Computed values

r2SCAN gives HfTa3C4 (space group Pm-3m, No. 221) a density of 14.02 g/cm^3, an energy above the convex hull of competing phases of 11 meV per atom, an atomisation energy per atom of 8.39 eV atom⁻¹ and a density of states at the Fermi energy of 0.27 per eV per atom. RPBE predicts that the (100) surface of Ni2Ge (space group Pnma) has an oxygen adsorption energy calculated with the RPBE functional of 0.96 eV, a ΔE_ads(CO) at the RPBE level of -1.52 eV and an E_ads(O) − E_ads(CO) (RPBE) of 2.47 eV. the study of adsorption in HSE06+D4 (starting from r2SCAN's structures) gives the (31-1) face of ZnInGaO4 (space group P2/m, No. 10) (slab: large) a ΔE_ads(CO) at the HSE06-D4 level of -1.53 eV. r2SCAN+rVV10 gives LiCu3TiTe4 (space group P-43m, No. 215) a bulk elastic modulus of 44 GPa. r2SCAN predicts that the (102) face of Cu3SbTe4 (space group I-42m, No. 121) has a work function of 5.06 eV. r2SCAN predicts that the (100) face of inverse spinel Zn2SnO4 (space group P4322, No. 95) has an ionization potential of 6.36 eV. Measurements on Zn2SnO4 (Fd-3m) find an ionisation energy of 7.94 eV. r2SCAN+rVV10 predicts that cubic perovskite CsCaF3 (space group Pm-3m, No. 221) has a V/N of 18.1 Å3/atom. RPBE predicts that the (0001) face of Zr2InC MAX phase (space group P63/mmc, No. 194) (remark: on the Zr side of (0001), next to Zr) has a ΔE‡(N2* dissociation, RPBE) of 0.98 eV, a final-state energy E_FS for N2 dissociation (adjacent fragments, RPBE) of -1.90 eV and a RPBE transition-state energy for N2 dissociation of -1.109 eV. r2SCAN gives the (041) surface of La3Cu2Si3 (space group Cmcm) a surface energy of 0.99 J/m². r2SCAN+rVV10 gives Th2AgZn3 (space group Pmm2, No. 25) a V/N of 21.5 Å3/atom. r2SCAN predicts that Bi15Zr16AsO56 (space group R-3m, No. 166) has a density of 7.33 g/cm^3 and an atomisation energy per atom of 5.80 eV atom⁻¹. HSE06, as a correction to r2SCAN predicts that the (100) face of sulvanite-type Cu3TaS4 (space group P-43m, No. 215) has a HSE06 ionisation potential (IP) for the lowest-energy facet of 5.28 eV and an EA (HSE06) of 2.30 eV.